Crystal & Space group & System & Method & Electron work function [eV] \\
\hline
Cu$_3$Co(11$\bar{2}$0) surface & P$\bar{6}$m2, No. 187 & 5.0 Å film & DFT-r2SCAN & 4.39 \\
V$_2$Ti$_3$N$_4$(110) surface & C2/m, No. 12 & 11.1 Å film & DFT-r2SCAN & 3.86 \\